Formula; Space group; Method; Electron effective mass m* [m0]
Sc2CF2; R-3m; rev-vdW-DF2; 0.66